Computed values

Within HSE06, the (101) surface of Ti5Se4 (I4/m) (6.5 Å film) (remark: doubtful: it includes the strain energy of another functional's geometry) is found to have a surface energy γ of 1.37 J/m^2.
Substitutional Na on the Lu site in M'-LuO₄Ta (#13) (1 out of 4) was studied in mBEEF, where its net μ_spin per cell equals 2 μB and its largest atomic spin magnetic moment equals 0.458 μB.
monoclinic Na₂NiO₄Pb (#10) was studied in MACE-MPA-0 (machine-learned potential), where its bulk modulus equals 90 GPa.
The (101) surface of Sr4SnP (P4/mmm) (13.1 Å film) was studied in PBEsol, where its work function φ equals 2.02 eV.
Within rSCAN, Rb2Li2Zn2TeS3 (C2) (remark: doubtful: it includes the strain energy of another functional's geometry) is found to have a heat of formation of -1.22 eV/atom.
The (100) facet of monoclinic AlCsTe₂ (#15) (11.1 Å thick film) was studied in HSE06, where its calculated energy band gap equals 2.51 eV.
Within PBEsol, Br substituting for S (next to 1 Mg and 3 Y) in Mg2Y3CrS8 (R-3m) (1 in 16) is found to have a net μ_spin per cell of 7 μB and a largest atomic spin magnetic moment of 3.150 μB.
The (010) facet of monoclinic IrMgP (#14) (7.7 Å thick film) was studied in v2-sregTM, where its DOS near EF (about ±0.2 eV) equals 0.400 states/eV per atom.